{"compound": "a-InGaZnO₄ surface at a coverage of 6.9 OH/nm²", "system": "band of the rock of CH3 bonded to Si (the lower in wavenumber of 2 such; one mode per cell) at the reacting site after the step O-H* + O-SiMe2(NMe2)* → (O)2SiMe2* + HNMe2 (earlier: SiMe2(NMe2)2 binds at O-H and loses NMe2 as HNMe2), 1.2 nm² cell", "method": "r²SCAN+rVV10", "remark": "such values missed their lab check in r2SCAN+rVV10; one small patch, and a learned potential made the glass; the product may have lower forms", "ω_harm [1/cm]": 752}